Simulation summary

We ran DFT (r2SCAN) on monoclinic In8P3Sb5 (Cm) and found that its unit-cell parameter a is 7.728 Å, its b-axis lattice constant is 4.463 Å and its lattice constant c is 29.37 Å.